Simulation summary

Q: What does Boltzmann equation in r2SCAN give for LiMgAlF6 (P312) (temperature: 300, grain: 20)?
A: The direction-averaged lattice contribution to the thermal conductivity at 300 K from Boltzmann transport theory at the r2SCAN level is 7.88 W m-1 K-1, the 300 K lattice thermal conductivity (LTC) in the lowest-κ direction from r2SCAN Boltzmann transport calculations is 7.75 W m-1 K-1, the κph anisotropy ratio (max/min, 300 K, r2SCAN-BTE) is 1.05, the mean ratio of phonon line width to phonon frequency at 300 K (DFT-BTE, r2SCAN) is 1.75 %, the relative coherence contribution to the lattice thermal conductivity at 300 K (BTE, r2SCAN) is 6.30 % and the r2SCAN orientationally averaged lattice thermal conductivity κ_lat for 20 nm grains at 300 K is 4.2 W m-1 K-1.

Task: estimate the DFT-HSE06 result for VSe (P63/mmc).
Answer: theoretical minimum direct band gap 2.97 eV and theoretical Eg (with SOC) 2.68 eV